| crystal | space group | case | theory | cubic force at classical thermal amplitudes (% of harmonic) | percentage of the inverse lifetime of heat-carrying phonons due to four-phonon collisions | percent of lattice heat conduction due to interband phonon tunneling |
|---|---|---|---|---|---|---|
| Gd3WO6Cl3 | P6_3/m | at 300 K | r2SCAN | 14 | 8 | 17 |